DFT results

Ca2Ge2ICl5 in R-3m by HSE06 → calculated direct band gap 0.51 eV
nickelous fluoride in R-3m by HSE06 → calculated direct band gap 6.29 eV [experimental value: NiF2 (P42/mnm): band gap = 9.0 eV]
langasite-type La3Zn3Ge2SbO14 by HSE06 → calculated direct band gap 4.91 eV, calculated energy gap including spin-orbit interaction 4.84 eV, ρ 5.80 g/cm³, energy above the convex hull of competing phases 5 meV per atom
ZnPdF6 in R-3 by HSE06 → calculated direct band gap 3.87 eV